Computed values

Crystal	Symmetry	Theory	Formation energy [eV/atom]
WHI2	Cmcm	r2SCAN+U+rVV10	-0.03